1. the reaction Ru(EtCp)(dmpd)* → Ru(dmpd)* + (EtCp)* on Ru(10-15) precovered with 5.9 NH per nm², 1.69 nm² cell, dmpd: 2,4-dimethylpentadienyl: rev-vdW-DF2 (remark: the barrier may be far too high, as the path may not begin at the reactant's lowest pose; the saddle has no imaginary mode on a rigid slab; the layer rearranges into a higher form than its reference, and a lower one may exist; the search may have missed a lower arrangement of the layer) Ru-C distance in the transition state (breaking bond) 3.11 Å, net Bader charge on the adsorbate in the transition state -0.66 e, zero-point correction to the forward barrier -0.03 eV